Calculated properties

crystal	space group	case	theory	remark	result	measured
rutile MoO2(100) surface	#136	11.7 Å film	GGA-PBE	-	vacuum work function 4.67 eV	MoO2 (P21/c): work function 5.9 eV (photoemission spectroscopy)
CaC2-II(010) surface	-	8.2 Å film	HSE06	-	calculated bandgap 3.43 eV	-
NbScSe6	-	2D sheet	GGA-PBEsol	-	a 3.495 angstrom; b lattice parameter 5.224 angstrom; mean distance to the closest neighbouring atom 2.547 angstrom; height difference Δz between the highest and lowest atoms 6.493 angstrom; mean nearest-neighbour (NN) distance of scandium for a coordination number of 8 2.750 angstrom	-
H2Cd2O2BrCl	#156	S_Br, 1 in 4	GGA-PBEsol	doubtful	total spin magnetic moment of the cell 0.375 μB; largest atomic spin magnetic moment 0.179 μB	-